{"compound": "ZrTiO4", "space_group": "Pmn21", "system": "-1% biaxial strain in the (001) plane", "method": "GGA-PBEsol", "remark": "doubtful", "hole effective mass m_h* harmonically averaged over directions [m₀]": 3.590}
{"compound": "tetragonal zirconia", "method": "WC", "remark": "doubtful", "hole effective mass m_h* harmonically averaged over directions [m₀]": 1.495}
{"compound": "ZrSnSi8C10", "space_group": "R3m", "method": "GFN1-xTB (tight binding)", "hole effective mass m_h* harmonically averaged over directions [m₀]": 1.214}
{"compound": "Y₃Sc₂Al₃N₈", "space_group": "Cm, No. 8", "method": "LDA", "hole effective mass m_h* harmonically averaged over directions [m₀]": 0.704}
{"compound": "In₂AlPAs₂", "space_group": "Cm, No. 8", "method": "PBE+D3(BJ)", "hole effective mass m_h* harmonically averaged over directions [m₀]": 0.125}
{"compound": "ordered In₀.₂₅Ga₀.₅Al₀.₂₅As", "space_group": "Pm, No. 6", "method": "PBE+D3", "hole effective mass m_h* harmonically averaged over directions [m₀]": 0.077}
{"compound": "KSn₂Br₅", "space_group": "I4/mcm, No. 140", "method": "GGA-PBEsol", "hole effective mass m_h* harmonically averaged over directions [m₀]": 1.457}
{"compound": "ZrTi3O8", "space_group": "P2", "method": "PBEsol+U", "hole effective mass m_h* harmonically averaged over directions [m₀]": 2.099}
{"compound": "MgZn₂O₃", "space_group": "Imm2, No. 44", "method": "LAK", "hole effective mass m_h* harmonically averaged over directions [m₀]": 0.855}
{"compound": "Pb5Se2Te3", "space_group": "C2/m", "system": "+1% biaxial strain in the (001) plane, other dimensions held", "method": "r²SCAN", "hole effective mass m_h* harmonically averaged over directions [m₀]": 0.122}
{"compound": "S", "space_group": "P3221", "method": "r2SCAN+D3(BJ)", "hole effective mass m_h* harmonically averaged over directions [m₀]": 1.445}
{"compound": "YInGa₄Al₂N₈", "space_group": "Pm, No. 6", "system": "under uniaxial strain of +1.2% in the [100] direction", "method": "GGA-PBEsol", "hole effective mass m_h* harmonically averaged over directions [m₀]": 0.852, "total energy per atom referenced to zero strain [meV/atom]": 1.142, "uniaxial stress (tension positive) [GPa]": 2.567}
{"compound": "beta-germanium nitride", "system": "under uniaxial strain of -2% in the [0001] direction", "method": "GGA-PBE", "remark": "doubtful", "hole effective mass m_h* harmonically averaged over directions [m₀]": 2.868}
{"compound": "InI", "system": "sheet, +1% uniaxial strain in its plane, at right angles to a shortest lattice vector, other dimensions held", "method": "GLLB-SC", "remark": "doubtful", "hole effective mass m_h* harmonically averaged over directions [m₀]": 0.435}
{"compound": "ordered Ba₀.₅Sr₀.₅Ti₀.₅Zr₀.₅O₃", "space_group": "F4̄3m, No. 216", "system": "(001) biaxial strain, ε = -2.4%", "method": "GGA-PBEsol", "remark": "doubtful", "hole effective mass m_h* harmonically averaged over directions [m₀]": 1.194}
{"compound": "lanthanum tantalate", "space_group": "P4̄m2, No. 115", "method": "GGA-PBE", "remark": "doubtful", "hole effective mass m_h* harmonically averaged over directions [m₀]": 8.152}
{"compound": "ordered W₀.₂₅Mo₀.₇₅S₂", "space_group": "Pmm2, No. 25", "system": "(010) biaxial strain, ε = +3%", "method": "LDA", "hole effective mass m_h* harmonically averaged over directions [m₀]": 0.641}
{"compound": "BaZrTi₂O₇", "space_group": "Imma, No. 74", "method": "r²SCAN", "hole effective mass m_h* harmonically averaged over directions [m₀]": 0.795}
{"compound": "In₃Se₂S", "space_group": "Cm, No. 8", "method": "PBE+D3(BJ)", "hole effective mass m_h* harmonically averaged over directions [m₀]": 0.150}
{"compound": "HfGeSi2O8", "space_group": "P3m1", "method": "GGA-PBE", "hole effective mass m_h* harmonically averaged over directions [m₀]": 1.790}
{"compound": "hafnium germanate", "space_group": "P4̄m2, No. 115", "method": "vdW-DF-C09", "remark": "doubtful", "hole effective mass m_h* harmonically averaged over directions [m₀]": 1.591}
{"compound": "CdZn₂Se₃", "space_group": "P3m1, No. 156", "method": "PBE+D3", "hole effective mass m_h* harmonically averaged over directions [m₀]": 0.220}
{"compound": "Pb₂SnTiO₆", "space_group": "P4mm, No. 99", "method": "r²SCAN", "hole effective mass m_h* harmonically averaged over directions [m₀]": 0.700}
{"compound": "TaNbO₅", "space_group": "Pmc2₁, No. 26", "system": "biaxially strained by +3% in the (010) plane, cell otherwise fixed", "method": "GGA-PBE", "remark": "doubtful", "hole effective mass m_h* harmonically averaged over directions [m₀]": 5.446}
{"compound": "Suzuki phase Li₆MgF₈", "method": "GLLB-SC", "remark": "doubtful", "hole effective mass m_h* harmonically averaged over directions [m₀]": 3.016}
{"compound": "B₄N₃P", "space_group": "Cm, No. 8", "system": "biaxially strained by +1.5% in the (001) plane, cell otherwise fixed", "method": "optB88-vdW", "hole effective mass m_h* harmonically averaged over directions [m₀]": 0.383}
{"compound": "ordered Cs₀.₅Rb₀.₅Cl", "space_group": "P4/mmm, No. 123", "method": "PBE+D3(BJ)", "remark": "doubtful", "hole effective mass m_h* harmonically averaged over directions [m₀]": 1.411}
{"compound": "MgZn₂S₃", "space_group": "Imm2, No. 44", "method": "LDA", "hole effective mass m_h* harmonically averaged over directions [m₀]": 0.438}
{"compound": "ordered In₀.₄Ga₀.₂Al₀.₄P", "space_group": "Cm, No. 8", "system": "(100) biaxial strain, ε = +2.25%", "method": "GGA-PBEsol", "hole effective mass m_h* harmonically averaged over directions [m₀]": 0.246, "total energy per atom referenced to zero strain [meV/atom]": 10.14, "average in-plane stress (σ_xx + σ_yy)/2 (tensile > 0) [GPa]": 3.216}
{"compound": "ordered AlAs₀.₅Sb₀.₅", "space_group": "P3m1, No. 156", "system": "under uniaxial strain of +1% in the [0001] direction", "method": "PBE+D3(BJ)", "hole effective mass m_h* harmonically averaged over directions [m₀]": 0.228, "total energy per atom referenced to zero strain [meV/atom]": 0.945, "uniaxial stress (tension positive) [GPa]": 1.172}
{"compound": "SnZnO₂", "space_group": "Aem2, No. 39", "method": "LDA", "remark": "doubtful", "hole effective mass m_h* harmonically averaged over directions [m₀]": 1.661}
{"compound": "octalithium plumbate", "space_group": "R3̄, No. 148", "system": "at 2.5 GPa", "method": "LAK", "remark": "doubtful", "hole effective mass m_h* harmonically averaged over directions [m₀]": 1.646}